Within HSE06, Ga₆PAs₄Sb (P3m1) is found to have a calculated bandgap of 0.4 eV.